Compound	Symmetry	Case	Method	Remark	Result
monoclinic KAlSeS	C2	-	DFT-r2SCAN	-	median optical transition energy 7.285 eV; mixing energy relative to KAlS2 and KAlSe2 in the C2/c structure 3.903 meV per atom
In2Ga4AlSb7	Imm2	neutral Ga-on-In antisite, 28-atom cell, from the pure elements	r²SCAN+SOC	doubtful: it includes the strain energy of another functional's geometry	formation energy 0.01 eV
V3WRh8	C2/m	-	PET-MAD-S 1.6 (machine-learned potential)	-	aggregate shear-wave velocity VS 2.697 km/s; Debye temperature from elastic constants 375.2 K
cubic ordered Mg0.75Cd0.25Se	P-43m	Sb_Se defect, substituted fraction x = 1/16	r²SCAN-L	doubtful: it includes the strain energy of another functional's geometry	energy of substitution 2.98 eV
orthorhombic MgRuIn2	Cmcm	-	DFT-r2SCAN	-	mean atomic volume 19.6 Å³ per atom
orthorhombic SrAgAl2Si(010) surface	Imm2	10.9-Å-thick slab	DFT (LDA)	doubtful: it includes the strain energy of another functional's geometry	surface energy σ 1.05 J/m^2
trirutile-type NiTa2O6	-	Cr_Ni defect, 25% Cr doping	LDA+U	doubtful: the moment doesn't fit the electron count, so bands are partly filled on this k-mesh	total spin moment ms of the cell 9.215 Bohr magnetons; maximum site-projected spin moment 3.147 Bohr magnetons
monoclinic Al8N4P2SbAs	Pm	-	DFT-r2SCAN	-	average distance from As to its 4 nearest neighbors 2.468 Å; average distance from Sb to its 4 nearest neighbors 2.732 Å
hexagonal LiCo6Ge6	P6/mmm	-	DFT-PBEsol	-	N(E) within ~0.4 eV of EF 0.772 states/eV per atom
tetragonal BaLaS2F(100) surface	P4/nmm	8.3-Å-thick slab	DFT-r2SCAN	-	ionization energy 5.25 eV
orthorhombic Sr2Ag4BiSb3	C222	As_Sb defect (4-fold site), substituted fraction x = 1/9	DFT-PBEsol	-	energy of substitution 0.11 eV
orthorhombic CoNiGe2(010) surface	Pmn2_1	10.6-Å-thick slab	AM05	doubtful: it includes the strain energy of another functional's geometry	surface energy σ 2.48 J/m^2